Compound	Symmetry	System	Theory	Remark	Result
NaSrAg2Te4	I4mm, No. 107	-	r2SCAN+rVV10	-	visible light transmittance of a 10 nm film 73 %
Ruddlesden–Popper Ba3Sn2O7	-	H(i) defect, in the growth environment that most promotes this defect	r2SCAN with HSE06 band edges	-	formation energy with the Fermi level at midgap 0.04 eV
Sr2AuAs	Amm2, No. 38	-	r2SCAN+rVV10	-	V_zz at the Au nucleus 39.4 ×10²¹ V/m²; electric field gradient asymmetry η at the gold nucleus 0.23; size of the Au NMR quadrupolar coupling C_Q 522 MHz; highest nuclear quadrupole resonance frequency of gold 263 MHz
Pt2AgSi4	R-3m, No. 166	-	DFT (r2SCAN)	-	V_zz at the Pt nucleus 14.1 ×10²¹ V/m²; electric field gradient asymmetry η at the platinum nucleus 0.00
Bi3ScSe6	P2_1/m, No. 11	-	r2SCAN+SOC	The undoped crystal's own electrons and holes change the coefficient by 10 μV/K or more up to 10¹⁹ per cm³ at 600 K and up to 10²⁰ at 900 K, and the second set's often at heavier doping and lower temperature too. Those values, of which some even have their sign reversed, hang on the gap, and on giving electrons and holes the same relaxation time. r2SCAN usually makes a gap too narrow. HSE06 gives these bands a gap of 0.56 eV	undoped Seebeck coefficient along the second-best conducting direction at 900 K 20 μV K⁻¹
Rb2Hg2PdBr8	C2/m, No. 12	positive charge carriers (holes)	HSE06+SOC	-	thermopower at 600 K for a doping level of 1e+18 cm⁻³ 724 μV K⁻¹; thermopower at 600 K for a doping level of 1e+19 cm⁻³ 525 μV K⁻¹; thermopower at 600 K for a doping level of 1e+20 cm⁻³ 326 μV K⁻¹; thermopower at 600 K for a doping level of 1e+21 cm⁻³ 124 μV K⁻¹
YFeGe3	I4mm, No. 107	-	r2SCAN+SOC	-	orbital magnetic moment of yttrium with spins along c -0.003 Bohr magnetons; orbital magnetic moment of iron with spins along c 0.015 Bohr magnetons; Y orbital magnetic moment (spin quantization axis along a) -0.007 Bohr magnetons; Fe orbital magnetic moment (spin quantization axis along a) 0.043 Bohr magnetons
RbLiOsBr6	P312, No. 149	-	r2SCAN+rVV10	-	mean atoms-in-molecules (AIM) basin volume for Rb 29.4 Å³; mean atoms-in-molecules (AIM) basin volume for Li 3.7 Å³; mean atoms-in-molecules (AIM) basin volume for Os 15.5 Å³; mean atoms-in-molecules (AIM) basin volume for Br 37.1 Å³
AgGeSiP3	Cm, No. 8	Sr(Ag) defect	hybrid DFT (HSE06)	further charges may be stable	transition level ε(+1/-1) measured from the VBM 0.11 eV; transition level ε(+1/-1) measured down from the CBM 0.20 eV
CaBi2Te4	R-3m, No. 166	positive charge carriers (holes)	HSE06+SOC	-	(PF/τ)_max (900 K) 11 ×10¹⁰ W/(m K² s)
tetragonal AlInAs2 (001) [zincblende (100)]/chalcopyrite MgGeAs2 (001) stack	-	-	hybrid DFT (HSE06)	not checked against measurements	VBO (AlInAs2 relative to MgGeAs2) -0.01 eV; CBO (AlInAs2 relative to MgGeAs2) -0.12 eV
Sr6Fe(CN2)2N3	P21212	-	DFT (r2SCAN)	-	Néel point 3.1 K; T_MFA 35 K; Weiss constant θ 35 K; magnon bandwidth 11 meV
V6MoCr	Cmmm, No. 65	-	r2SCAN+SOC	-	Cr orbital magnetic moment (spin quantization axis along a) -0.015 Bohr magnetons; m_orb(Cr) for M ∥ b -0.011 Bohr magnetons
Ba5IrIn	C2/c	193Ir Mössbauer spectrum	DFT (r2SCAN)	-	electric quadrupole splitting at the iridium nucleus -1.57 mm/s; V_zz at the Ir nucleus -9.75 ×10²¹ V/m²; electric field gradient asymmetry η at the iridium nucleus 0.53
a-Hf2Nb2O9 in contact with Si3Ge	-	-	DFT (r2SCAN)	a learned potential made the glass; this method failed its lab check	density of the insulating layer 6.002 g/cc; ε_∞ of the gate dielectric 4.048
BaPdPtGe2	I-4m2, No. 119	-	DFT (r2SCAN)	-	V_zz at the Pt nucleus 7.29 ×10²¹ V/m²; electric field gradient asymmetry η at the platinum nucleus 0.00
K2SnCl6	P21/c	electrons	HSE06+SOC	-	thermopower at 600 K for a doping level of 1e+21 cm⁻³ -41 μV K⁻¹
Ba8AuZn2	C2/m, No. 12	197Au Mössbauer spectrum	DFT (r2SCAN)	-	electric quadrupole splitting at the gold nucleus -1.03 mm/s; V_zz at the Au nucleus -9.59 ×10²¹ V/m²; electric field gradient asymmetry η at the gold nucleus 0.24
La2MgIr2	P4/mbm, No. 127	193Ir Mössbauer spectrum	DFT (r2SCAN)	-	electric quadrupole splitting at the iridium nucleus 2.54 mm/s; V_zz at the Ir nucleus 15.4 ×10²¹ V/m²; electric field gradient asymmetry η at the iridium nucleus 0.64
K2Mg(H2P2O7)2·2H2O	P-1, No. 2	for T = 300 K	DFT (r2SCAN)	-	phonon thermal conductivity in the a direction inside one 100 nm grain 1.4 W/mK; c-axis κ_ph within one 100 nm crystallite 1.4 W/mK
NiAl (110) on an α-silicon nitride-structured Si3N4 (10−10) substrate	-	-	r2SCAN+rVV10 with HSE06 band edges	-	electron barrier height 4.22 eV
Sr3CoIrO6	R-3c, No. 167	-	DFT (r2SCAN)	-	absolute value of the spin moment μ_S at the Ir site (SOC included) 0.24 Bohr magnetons
RbAuScTe3	P21/m	-	r2SCAN+rVV10	-	V_zz at the Au nucleus -12.2 ×10²¹ V/m²; electric field gradient asymmetry η at the gold nucleus 0.13
Cs2MgHgI6	P1, No. 1	-	r2SCAN+rVV10	-	size of the Hg NMR quadrupolar coupling C_Q 184 MHz; highest nuclear quadrupole resonance frequency of mercury 103 MHz
HoVO3	P2_1/c, No. 14	-	r2SCAN+U	-	bulk-to-shear modulus ratio 2.13; longitudinal speed of sound 6.49 km s⁻¹; speed of sound (transverse waves) 3.49 km s⁻¹; average sound velocity 3.90 km s⁻¹; Debye temperature θ_D 520 K; lower limit of lattice thermal conductivity 1.5 W/mK
KF5	P-1, No. 2	-	DFT (r2SCAN)	-	V_zz at the K nucleus -2.00 ×10²¹ V/m²; electric field gradient asymmetry η at the potassium nucleus 0.53; size of the K NMR quadrupolar coupling C_Q 2.91 MHz; highest nuclear quadrupole resonance frequency of potassium 1.53 MHz
C8H5NiS5	P2_1, No. 4	-	r2SCAN+rVV10 shifted to the HSE06 gap	-	optical absorption coefficient for vertical transitions at a wavelength of 589 nm 25 per μm
IrSb2	P2_1/c, No. 14	C(Sb) defect, 4e (0.16, 0.64, 0.32)	hybrid DFT (HSE06)	-	transition level ε(+1/0) measured from the VBM 0.43 eV; transition level ε(+1/0) measured down from the CBM 0.33 eV
zircon-type ScVO4	I4_1/amd, No. 141	N(O) defect	r2SCAN with HSE06 band edges	further charges may be stable	transition level ε(+1/-1) measured from the VBM 1.97 eV; transition level ε(+1/-1) measured down from the CBM 2.20 eV
Cd4SiS6	Cc, No. 9	positive charge carriers (holes)	r2SCAN+SOC	-	peak τ-scaled power factor σS²/τ at 300 K under the constraint abs(S) ≥ 100 μV K⁻¹ 11 ×10¹⁰ W/(m K² s)
Ba6Co2ON6	R-3, No. 148	-	r2SCAN+SOC	-	orbital moment per Ba atom for M ∥ [1 0.14 −0.76] -0.002 Bohr magnetons; orbital moment per Co atom for M ∥ [1 0.14 −0.76] -0.003 Bohr magnetons; orbital moment per N atom for M ∥ [1 0.14 −0.76] 0.009 Bohr magnetons; orbital moment per Ba atom for M ∥ [0.73 1 0.09] 0.000 Bohr magnetons; orbital moment per Co atom for M ∥ [0.73 1 0.09] 0.039 Bohr magnetons; orbital moment per N atom for M ∥ [0.73 1 0.09] 0.000 Bohr magnetons
glassy Bi2O3-SiO2-TiO2 (36.2 mol% SiO2 and 18.8 mol% TiO2, balance Bi2O3)	-	-	DFT (r2SCAN)	a learned potential made the glass	total dielectric constant (electronic + ionic) 24.655